DFT results

Pt<sub>2</sub>Si (P-62m) (+1.2% uniaxial strain along [0001]) was studied in r²SCAN, where its DOS within ~0.2 eV of E<sub>F</sub> equals 0.199 states/eV per atom, its strain energy E<sub>s</sub> equals 0.844 meV atom⁻¹ and its uniaxial stress (tension positive) equals 1.441 GPa.
Sn<sub>2</sub>CGe (P-4m2) was studied in r²SCAN, where its DOS within ~0.2 eV of E<sub>F</sub> equals 0.103 states/eV per atom.
ordered PtSi<sub>0.75</sub>Ge<sub>0.25</sub> (Pm) (+3% biaxial strain in the (001) plane) was studied in r²SCAN, where its DOS within ~0.2 eV of E<sub>F</sub> equals 0.246 states/eV per atom, its strain energy E<sub>s</sub> equals 20.83 meV atom⁻¹ and its mean in-plane normal stress in the tension-positive convention equals 6.771 GPa.
Within PBE, Al<sub>2</sub>NiTa (I-4m2) (-4.5% uniaxial strain along [001], other dimensions held) is found to have a DOS within ~0.2 eV of E<sub>F</sub> of 0.749 states/eV per atom, a mean Fermi velocity ⟨v<sub>F</sub>⟩ of 3.162 10⁵ m/s, a strain energy E<sub>s</sub> of 20.69 meV atom⁻¹ and a uniaxial stress (tension positive) of -10.06 GPa.
Se (Pbam) was studied in r²SCAN+D3(BJ), where its DOS within ~0.2 eV of E<sub>F</sub> equals 0.452 states/eV per atom.
BVC<sub>2</sub> (P3m1) was studied in PW91, where its DOS within ~0.2 eV of E<sub>F</sub> equals 0.347 states/eV per atom.
Co<sub>3</sub>Ti<sub>3</sub>Si<sub>2</sub>Ge (P-6) (+1% biaxial strain in the (0001) plane) was studied in PBE, where its DOS within ~0.2 eV of E<sub>F</sub> equals 0.836 states/eV per atom, its degree of spin polarisation around E<sub>F</sub> equals 7.74 %, its maximum site-projected spin moment equals 0.256 μB, its strain energy E<sub>s</sub> equals 1.907 meV atom⁻¹ and its mean in-plane normal stress in the tension-positive convention equals 2.150 GPa.
PbV<sub>6</sub>Ge (P-6m2) was studied in PBEsol, where its DOS within ~0.2 eV of E<sub>F</sub> equals 1.268 states/eV per atom.
Cu6Ir3Pt (P-6m2) (+2.4% biaxial strain in the (0001) plane) was studied in r²SCAN+SOC, where its DOS within ~0.2 eV of E<sub>F</sub> equals 0.881 states/eV per atom.
Within PBE, AuFe<sub>2</sub>Mn (Pmm2) (remark: not the ground state) is found to have a DOS within ~0.2 eV of E<sub>F</sub> of 0.883 states/eV per atom, a mean Fermi velocity ⟨v<sub>F</sub>⟩ of 2.807 10⁵ m/s, a degree of spin polarisation around E<sub>F</sub> of -46.65 % and a maximum site-projected spin moment of 3.440 μB.
PdAg3Au2Sn2 (Pm) (-0.5% biaxial strain in the (010) plane) was studied in PBE, where its DOS within ~0.2 eV of E<sub>F</sub> equals 0.316 states/eV per atom, its strain energy E<sub>s</sub> equals 0.317 meV atom⁻¹ and its mean in-plane normal stress in the tension-positive convention equals -0.513 GPa.
Ni<sub>3</sub>CoSiGe<sub>3</sub> (Pm) (+4.5% shear strain between [100] and [010]) was studied in PBE, where its DOS within ~0.2 eV of E<sub>F</sub> equals 0.329 states/eV per atom, its strain energy E<sub>s</sub> equals 10.29 meV atom⁻¹ and its σ<sub>shear</sub> equals 5.486 GPa.